DFT results

Task: estimate the r²SCAN result for the defect pair of aluminum and off-center fluorine, each replacing one molybdenum atom, in Mo (#229) (cell with 108 lattice sites, actual separation 3.77 Å, nominal site separation 4.46 Å, 2 bridging host atoms, F 5-fold coordinated to Mo).
Answer: shortest F-Mo distance 2.20 Å and displacement of F off the lattice site 1.04 Å